Computed values

Cr₃AlS₆ (No. 33)
functional: r2SCAN
E_form: -1.02 eV/atom

Th₃Bi₂O₇Se₂ (No. 164)
functional: r2SCAN+rVV10
E_form: -2.99 eV/atom

In(OH)3 (R3c)
functional: r2SCAN
E_form: -1.33 eV/atom
experiment: In(OH)3 (Im-3): formation enthalpy = -1.33 eV/atom (298 K)

TiPt2 (I4/mmm)
functional: r2SCAN+D4
E_form: -0.86 eV/atom

K₃Cl₇ (No. 12)
functional: r2SCAN
E_form: -1.39 eV/atom

Ru₂LaAs₂ (No. 139)
functional: r2SCAN
E_form: -0.86 eV/atom

AgGe₃SbTe₅ (No. 160)
functional: r2SCAN+rVV10
E_form: -0.05 eV/atom

PbZnRh (No. 62)
functional: r2SCAN
E_form: -0.19 eV/atom

BeNaP (No. 129)
functional: r2SCAN+rVV10
E_form: -0.56 eV/atom

MnFr₄O₄F (No. 11)
functional: r2SCAN+U
E_form: -1.89 eV/atom

ZnSrNF (No. 129)
functional: r2SCAN+rVV10
E_form: -1.80 eV/atom

lithium zinc antimonide (LiZnSb) (No. 186)
functional: PBE
E_form: -0.38 eV/atom

ZnV₂C MAX phase
functional: PBE
E_form: -0.38 eV/atom

Bi₄Pd₃Th₃ (No. 220)
functional: PBE
E_form: -0.83 eV/atom

Fe₄Ca₄O₁₁ (No. 6)
functional: r2SCAN
E_form: -2.32 eV/atom

Sr4FeRuO8 (Cmmm)
functional: r2SCAN+U
E_form: -2.54 eV/atom